[TM] Ba4PbO5 (I4): volume per atom = 20 Å³/atom
[rev-vdW-DF2] Rb2AuCuSe2 (C2/m): volume per atom = 34 Å³/atom
[r2SCAN] ScHfZnCd (P4mm): volume per atom = 20 Å³/atom
[r2SCAN] AcScTeO6 (P312), -1% strain applied along the [0001] axis: volume per atom = 15 Å³/atom
[PBEsol] Ag2CuSbS4 (I-42m): volume per atom = 22 Å³/atom
[HSE06+D3(BJ)] TaWS3Te (P3m1), +2% strain applied along the [1-100] axis: volume per atom = 19 Å³/atom
[PBEsol] ScRhSi (P-62m): volume per atom = 15 Å³/atom
[HISS] AlSnGe2C3N (Pm): volume per atom = 12 Å³/atom